First-principles data

[r²SCAN] cubic Hf3N4 [I-43d], Mn substituting for Hf, 16.7% Mn: cell spin magnetic moment = 3 Bohr magnetons, largest atomic spin magnetic moment = 2.858 Bohr magnetons